DFT results

compound, symmetry, system, functional, remark, result
α-Al2O3, R-3c, "interstitial C, charge +1, spin 1/2, about C1 symmetry, nucleus: Al with 6 O at 1.82 to 2.11 Å, 2.77 Å from the atom with the most spin", HSE, this charge is never the stable one, quadrupole coupling constant CQ(²⁷Al) 5.24 MHz; quadrupolar asymmetry parameter ηQ 0.74; N↑ − N↓ in the atom's Voronoi cell 0.007 electrons; s-orbital spin population in the atom's PAW sphere 0.003 electrons; p contribution to the site's PAW-sphere spin magnetisation 0.002 electrons; d-projected spin magnetization within the atom's PAW sphere 0.001 electrons
wurtzite aluminum nitride, -, "substitutional C on the Al site (CAl), charge -2, spin 1/2, about Cs symmetry, nucleus: Al with 4 N at 1.83 to 1.91 Å, 4.39 Å from the atom with the most spin", DD-PBE0 on HSE06 geometries, this charge is never the stable one, quadrupole coupling constant CQ(²⁷Al) 3.43 MHz; N↑ − N↓ in the atom's Voronoi cell 0.003 electrons